Simulation summary

[DFT (r2SCAN)] AlCTi2 MAX phase: intermediate principal plasma energy normalized to the largest = 1, solar absorption efficiency of a flat surface = 49 %, visible light transmittance of a film 200 nm thick = 0.00 %, −ε_1/ε_2 at 555 nm = 0.00, R at 555 nm = 44 %, reflectivity difference ΔR between polarisations at λ = 555 nm = 5 points
[r2SCAN+rVV10] ordered Hg0.5Zn0.5SnSb2 (100) (I-4, tetragonal): IP = 4.9 eV
[DFT (r2SCAN)] Ag2GaBTe4 (I-4): highest principal lattice thermal conductivity (LTC) at room temperature from an r2SCAN phonon BTE calculation = 1.24 W/mK
[hybrid DFT (HSE06)] CaN10Si7 (Pc, monoclinic): calculated minimum direct energy gap = 5.25 eV